Simulation summary

When trigonal BaTi(AsO₄)₂ (space group P3̄, No. 147) is calculated with r²SCAN shifted to the HSE06 gap, the refractive index at long wavelengths is 1.86, the electronic permittivity is 3.45, the refractive index at 589 nm is 1.90, the birefringence at long wavelengths is 0.006, the birefringence at 589 nm is 0.005 and the Abbe number is 30.